formula; space group; method; result
Y2CaH8; Immm; r2SCAN; "a-axis hole mass mh,a 0.14 m0; hole effective mass along the b axis 0.20 m0; effective mass of holes in the c direction 0.66 m0"
Rh2Cs3O6; R-3; r2SCAN; "shortest Rh–O distance 1.98 angstrom; shortest Cs–O distance 2.92 angstrom"
LaCuSnSeS2; Cmcm; r2SCAN; "average Bader charge of La 1.85 e; average Bader charge of Cu 0.35 e; average Bader charge of Sn 1.09 e; average Bader charge of Se -1.04 e; average Bader charge of S -1.13 e"
In6Sr; P4/nbm; r2SCAN; "⟨V_Bader⟩(Sr) 21.8 Å3; ⟨V_Bader⟩(In) 29.4 Å3"
AgPd4Ca2As3; P-4m2; r2SCAN; "reflectivity for light of wavelength 450 nm 39 %; reflectivity for light of wavelength 550 nm 49 %; reflectivity for light of wavelength 633 nm 56 %; reflectivity for light of wavelength 650 nm 56 %"
ScMgAgAl; F-43m; r2SCAN; "⟨V_Bader⟩(Sc) 12.4 Å3; ⟨V_Bader⟩(Mg) 6.2 Å3; ⟨V_Bader⟩(Ag) 28.5 Å3; ⟨V_Bader⟩(Al) 28.5 Å3"
Ga2CuPtLa; P4/nmm; r2SCAN; "real part of the relative permittivity at 633 nm -6.4; imaginary part of the dielectric function at 633 nm 18"
AgFr2As; Cmcm; r2SCAN+rVV10 shifted to the HSE06 gap; "refractive index extrapolated to infinite wavelength 2.70; high-frequency relative permittivity 7.28; refractive index at 589 nm 3.45; birefringence Δn at long wavelengths 0.262; double refraction for 589 nm light 0.792; direct absorption edge (α = 1 μm⁻¹) 1.75 eV"
C19H16FN3O; P-1; r2SCAN+rVV10; "average Bader charge of C 0.13 e; average Bader charge of H 0.07 e; average Bader charge of O -1.20 e; average Bader charge of N -0.55 e; average Bader charge of F -0.69 e"
AlBaSiH; P3m1; r2SCAN; "electric field gradient Vzz at Ba 2.89 ×10²¹ V/m²; electric field gradient asymmetry η at the barium nucleus 0.00; abs(CQ) for Ba 16.5 MHz; highest pure quadrupole resonance frequency of barium 8.25 MHz; electric field gradient Vzz at Al 1.29 ×10²¹ V/m²; electric field gradient asymmetry η at the aluminum nucleus 0.00"
C8H3BrS3; P2_1/c; r2SCAN+rVV10; "electron density-of-states effective mass 5.2 m0; Nc at 300 K 3e+20 cm^-3; energy distance from the lowest conduction band to the next 0.00 eV; hole effective mass mp* 6.4 m0; DOS effective mass m*_DOS (holes) 6.8 m0; hole effective density of states (Nv) at 300 K 4.4e+20 cm^-3"
InNb4C2Se; P-6m2; r2SCAN; "elastic constant C11 288 GPa; elastic constant C12 78.8 GPa; elastic constant C13 136 GPa; elastic constant C33 289 GPa; elastic constant C44 113 GPa"
CuRu2MgY4; R-3m; r2SCAN; "shortest Y–Cu distance 2.91 angstrom; shortest Y–Ru distance 2.97 angstrom; shortest Y–Mg distance 3.06 angstrom"
ZnAg2Pt5B2; P4/mbm; r2SCAN; "unscreened free-carrier plasma energy ħω_p 4.44 eV; minimum principal-axis bare plasma energy ħω_p,min 3.92 eV; lowest plasmon energy 15.61 eV; plasmonic quality factor −ε1/ε2 at 633 nm 0.26; opaque-surface solar absorptance α_sol 39 %; daylight transmission at 10 nm thickness 28 %"
VPdNiSe4; Imma; r2SCAN; DOS(EF) 0.42 per eV per atom
UMnMgO6; P4_2nm; r2SCAN+U; "⟨V_Bader⟩(Mg) 4.7 Å3; ⟨V_Bader⟩(Mn) 6.8 Å3; ⟨V_Bader⟩(U) 14.0 Å3; ⟨V_Bader⟩(O) 12.9 Å3"